Simulation summary

first transition state for oxidising the Zn-S bond of the cluster Zn(OH)(H2O)2-SH (modelling ZnS) with H2O2 in water, 3 further explicit waters, etchant at 1 mol/L, multistep oxidation; at this point: Zn-O forms and H transfer | ωB97M-V/SMD//B3LYP-D4 | Wiberg bond index of the Zn–S bond to the leaving group: 0.37 | IAO net charge q(Zn) of the central atom: 1.47 e | IAO atomic charge on the departing S atom: -0.84 e | Wiberg bond index (WBI) for the incipient Zn–O bond: 0.06